Simulation summary

Formula & Symmetry & Case & Functional & Remark & Result \\
\hline
Cd2P6O17 & P21/c & F on O's site, site 4e at 0.27 0.01 0.34 & r2SCAN with HSE06 band edges & By its imaginary polar vibration the perfect crystal would distort at 0 K, and these numbers are for the undistorted form & E(−1/+1) - E$_{VBM}$ 4.17 eV; E$_{CBM}$ - E(−1/+1) 2.27 eV \\
LaP$_6$Si$_2$ & Cmc2$_1$ & V$_{\mathrm{La}}$ center, Wyckoff site 4a, x = 0, y = 0.31, z = 0.98 & HSE06 & further charges may be stable & E(0/+1) - E$_{VBM}$ 0.07 eV; E$_{CBM}$ - E(0/+1) 1.38 eV; E(−3/0) - E$_{VBM}$ 1.11 eV; E$_{CBM}$ - E(−3/0) 0.35 eV \\
CaO$_{10}$S$_3$ & P2$_1$/c & V$_{\mathrm{Ca}}$ center & HSE06 & - & E(−1/0) - E$_{VBM}$ 1.21 eV; E$_{CBM}$ - E(−1/0) 6.07 eV; E(−2/−1) - E$_{VBM}$ 1.60 eV; E$_{CBM}$ - E(−2/−1) 5.68 eV \\
BaTiO3 & Amm2 & Ba vacancy & r2SCAN with HSE06 band edges & By its imaginary polar vibration the perfect crystal would distort at 0 K, and these numbers are for the undistorted form & E(+1/+2) - E$_{VBM}$ 0.73 eV; E$_{CBM}$ - E(+1/+2) 3.01 eV \\
NaSi & C2/c & V$_{\mathrm{Si}}$ center, Wyckoff position 8f (0.06, 0.2, 0.69) & DD-RSH-CAM & - & E(+1/+2) - E$_{VBM}$ 0.34 eV; E$_{CBM}$ - E(+1/+2) 1.51 eV; E(0/+1) - E$_{VBM}$ 0.75 eV; E$_{CBM}$ - E(0/+1) 1.09 eV; E(−1/0) - E$_{VBM}$ 1.53 eV; E$_{CBM}$ - E(−1/0) 0.31 eV \\
Ba2GeAs2 & P21/c & As vacancy, site 4e at 0.24 0.1 0.67 & HSE06 & - & E(0/+1) - E$_{VBM}$ 0.61 eV; E$_{CBM}$ - E(0/+1) 0.30 eV; E(−1/0) - E$_{VBM}$ 0.64 eV; E$_{CBM}$ - E(−1/0) 0.27 eV \\
CdBeSi2P4 & I-4, no. 82 & Dy on the Cd site & HSE06 & 4f levels left out & E(0/+1) - E$_{VBM}$ 1.83 eV; E$_{CBM}$ - E(0/+1) 0.22 eV \\
litharge (OPb) & - & O$_{\mathrm{i}}$ center & DD-RSH-CAM & further charges may be stable & E(−2/0) - E$_{VBM}$ 1.73 eV; E$_{CBM}$ - E(−2/0) 0.64 eV \\
O$_{12}$WY$_6$ & R$\bar{3}$ & W$_{\mathrm{i}}$ center & HSE06 & - & E(+2/+3) - E$_{VBM}$ 3.04 eV; E$_{CBM}$ - E(+2/+3) 1.49 eV \\
C$_{10}$Cl$_8$ & P2$_1$/c & V$_{\mathrm{Cl}}$ center, at (0.25, 0.57, 0.26) on a 4e lattice site & HSE06 & - & E(−1/0) - E$_{VBM}$ 2.33 eV; E$_{CBM}$ - E(−1/0) 0.58 eV \\
GeO$_6$S$_2$ & P2$_1$/c & C$_{\mathrm{O}}$ center, at (0.28, 0.17, 0.97) on a 4e lattice site & r2SCAN with HSE06 band edges & - & E(0/+1) - E$_{VBM}$ 2.52 eV; E$_{CBM}$ - E(0/+1) 2.54 eV; E(−2/−1) - E$_{VBM}$ 4.41 eV; E$_{CBM}$ - E(−2/−1) 0.66 eV \\
BiO$_6$VZn$_2$ & P$\bar{1}$ & Si$_{\mathrm{V}}$ center & r2SCAN with HSE06 band edges & further charges may be stable & E(−1/0) - E$_{VBM}$ 0.93 eV; E$_{CBM}$ - E(−1/0) 3.11 eV \\
MgO & Fm-3m & B on Mg's site next to Sc on Mg's site & PBE0 & B_Mg–Sc_Mg(-2) has rearranged away from the named sites & E(−2/−1) - E$_{VBM}$ 6.69 eV \\
monoclinic O$_2$Zr & P2$_1$/c & Mg$_{\mathrm{Zr}}$–H$_{\mathrm{i}}$ center & PBE0 & the host may rearrange around Mg_Zr–H_i(+1) & E(−1/+1) - E$_{VBM}$ 1.48 eV \\
HfO$_4$Zr & Pc & Y$_{\mathrm{Hf}}$ center, ordered alloy structure & r²SCAN & the host may rearrange around Y_Hf(+1) & E(0/+1) - E$_{VBM}$ -0.15 eV \\
B$_2$InO$_6$Sc & R$\bar{3}$ & Mg$_{\mathrm{Sc}}$ center & DD-RSH-CAM & further charges may be stable & E(−1/0) - E$_{VBM}$ 1.98 eV; E$_{CBM}$ - E(−1/0) 5.67 eV \\